First-principles data

| Formula | Space group | System | Functional | Result |
|---|---|---|---|---|
| YSc2N3 | Immm | - | GGA-PBEsol | largest Sc–ligand distance in the first coordination shell 2.314 Å |
| Sc3InGaN5 | Cm | -1.2% biaxial strain in the (001) plane | GGA-PBEsol | largest Sc–ligand distance in the first coordination shell 2.282 Å; strain component in the direction normal to (001) 1.022 % |
| Sc4InAlN6 | C2/m | -2% uniaxial strain along [001] | GGA-PBE | largest Sc–ligand distance in the first coordination shell 2.301 Å; average transverse strain 0.447 % |
| MgScGe2 | Amm2 | -0.8% biaxial strain in the (001) plane | GGA-PBEsol | largest Sc–ligand distance in the first coordination shell 2.998 Å; strain component in the direction normal to (001) 0.378 % |
| Sc2Au2O3Se3 | C2 | -0.5% uniaxial strain along [100] | GGA-PBEsol | largest Sc–ligand distance in the first coordination shell 1.943 Å; average transverse strain 0.263 % |
| wolframite-type ScTaO4 | P2/c | -0.5% uniaxial strain along [100] | GGA-PBE | largest Sc–ligand distance in the first coordination shell 2.189 Å; average transverse strain 0.192 % |
| ScAl2N3 | Cm | +2.4% uniaxial strain along [100] | GGA-PBE | largest Sc–ligand distance in the first coordination shell 2.151 Å; average transverse strain -0.686 % |
| Sc2AlN3 | Immm | - | r²SCAN | largest Sc–ligand distance in the first coordination shell 2.247 Å |
| ScInAl2N4 | Pm | +1% biaxial strain in the (100) plane | GGA-PBEsol | largest Sc–ligand distance in the first coordination shell 2.150 Å; strain component in the direction normal to (100) -1.165 % |
| YScIn2N4 | Pmm2 | - | GGA-PBE | largest Sc–ligand distance in the first coordination shell 2.373 Å |
| Sc2Al3B3N8 | Pm | at 8 GPa | r²SCAN | largest Sc–ligand distance in the first coordination shell 2.263 Å; volumetric strain -3.522 % |
| GeSc2SeTe3 | Imm2 | -0.75% biaxial strain in the (100) plane | GGA-PBEsol | largest Sc–ligand distance in the first coordination shell 2.943 Å; strain component in the direction normal to (100) 0.144 % |
| Sc5AlN6 | C2/m | +0.8% biaxial strain in the (001) plane | GGA-PBE | largest Sc–ligand distance in the first coordination shell 2.285 Å; strain component in the direction normal to (001) -0.524 % |
| ScNbNi2 | Pm | -2.4% uniaxial strain along [100] | GGA-PBEsol | largest Sc–ligand distance in the first coordination shell 2.657 Å; average transverse strain 0.785 % |
| CsSc3Au2Te6 | C2/m | +1.5% uniaxial strain along [010] | LDA | largest Sc–ligand distance in the first coordination shell 2.955 Å; average transverse strain -0.341 % |
| Sc2In3AlN6 | Cm | -3.6% biaxial strain in the (001) plane | GGA-PBE | largest Sc–ligand distance in the first coordination shell 2.446 Å; strain component in the direction normal to (001) 4.882 % |